| crystal | system | method | remark | transition-state energy relative to the gas-phase reactant [eV] |
|---|---|---|---|---|
| AlCl* → Al* + Cl* step on Al/Rh-terminated RhAl(110) carrying a preadsorbed oxygen density of 8.9 per nm² | surface cell area 1.01 nm² | r2SCAN+rVV10//rev-vdW-DF2 | the same calculation in rev-vdW-DF2 missed its lab check on clean surfaces' barriers; the saddle has no imaginary mode on a rigid slab; the surface itself rearranges; the layer rearranges into a higher form than its reference, and a lower one may exist; may include a further rebuilding of the surface; any barrier to entering the layer is left out | -3.64 |